Simulation summary

Task: estimate the HSE06 (partly with r2SCAN force constants) + T-matrix and Boltzmann transport result for Cd at the Si position in beta-Si₃N₄ (-2 charge state, 1 × 10²⁰ defects per cm³, excluding scattering by free carriers, isotropic average) (remark: the same calculation in r2SCAN missed its lab check on dopants that give free carriers; this method makes the pure crystal's conductivity far too high).
Answer: lattice thermal conductivity at 300 K (with only the defect's mass change) 88.9 W/(m K)